## ZnInGaO4 [R3m], La on Zn's site, ordered model, charge +1, no free-carrier scattering, 1e20 defects/cm³
HSE06 (partly with r2SCAN force constants) + T-matrix and Boltzmann transport results
remark: the same calculation in r2SCAN missed its lab check on dopants that give free carriers; the defect's scattering is probably a little low; the real, disordered material conducts heat much less well
mean phonon-defect scattering rate τ⁻¹ at a frequency of 0.5 THz: 0.27 ns⁻¹
mean phonon-defect scattering rate τ⁻¹ at a frequency of 1 THz: 7.5 ns⁻¹
mean phonon-defect scattering rate τ⁻¹ at a frequency of 1.5 THz: 160 ns⁻¹
mean phonon-defect scattering rate τ⁻¹ at a frequency of 2 THz: 210 ns⁻¹

## bixbyite indium(III) oxide [Ia-3], P_O, 1×10²⁰ cm⁻³ defects in the +3 charge state, P displaced on relaxation into an interstitial–vacancy-like pair, without phonon–carrier scattering
HSE06 (partly with r2SCAN force constants) + T-matrix and Boltzmann transport results
remark: the same calculation in r2SCAN missed its lab check on dopants that give free carriers; the defect's scattering is probably a little low
mean phonon-defect scattering rate τ⁻¹ at a frequency of 0.5 THz: 0.30 ns⁻¹
mean phonon-defect scattering rate τ⁻¹ at a frequency of 1 THz: 5.8 ns⁻¹
mean phonon-defect scattering rate τ⁻¹ at a frequency of 1.5 THz: 52 ns⁻¹
mean phonon-defect scattering rate τ⁻¹ at a frequency of 2 THz: 210 ns⁻¹
mean phonon-defect scattering rate τ⁻¹ at a frequency of 3 THz: 180 ns⁻¹
mean phonon-defect scattering rate τ⁻¹ at a frequency of 4 THz: 170 ns⁻¹